First-principles data

With r2SCAN+rVV10, we obtain for one H2 molecule in a-SiC:H (42 at.% H, Si$_{40}$C$_{44}$H$_{60}$) (at one cell's bottleneck, in a ring of 11 Si and 11 C atoms, centred 1.59 Å from the nearest atom of the undisturbed glass, closest contact H to H 1.66 Å, at the transition state) (remark: the glass is a bond-switching model) an ω$_{harm}$ of the guest (highest mode, fixed host) of 4400 cm-1, a guest harm. vib. freq. (2nd highest, glass fixed) of 820 cm-1, a harmonic wavenumber ν̃ of the 3rd highest guest mode in a rigid glass matrix of 480 cm-1, a 4th highest harmonic vibrational wavenumber of the guest in the rigid glass of 410 cm-1 and a 5th highest harmonic vibrational wavenumber of the guest in the rigid glass of 230 cm-1.

With r2SCAN+rVV10, we obtain for one CO2 molecule in amorphous SiO2 of ordinary density, built by bond switching (at one cell's bottleneck, in a ring of 8 Si and 8 O atoms, centred 2.11 Å from the nearest atom of the undisturbed glass, closest contact C to O 2.44 Å, at the transition state) (remark: the glass is a bond-switching model) an ω$_{harm}$ of the guest (highest mode, fixed host) of 2400 cm-1, a guest harm. vib. freq. (2nd highest, glass fixed) of 1350 cm-1, a harmonic wavenumber ν̃ of the 3rd highest guest mode in a rigid glass matrix of 640 cm-1, a 4th highest harmonic vibrational wavenumber of the guest in the rigid glass of 620 cm-1, a 5th highest harmonic vibrational wavenumber of the guest in the rigid glass of 290 cm-1 and a 6th highest harmonic vibrational wavenumber of the guest in the rigid glass of 240 cm-1.